PET-OMat-S (machine-learned potential) predicts that L12 AlNi3 (biaxially strained by +2% in the (001) plane) has a volume per atom of 11 Å^3/atom. r²SCAN+D3(BJ) predicts that triclinic C10H10Au2Cl2N2S2 in No. 2 (remark: doubtful) has an average electron effective mass of 3.95 m₀.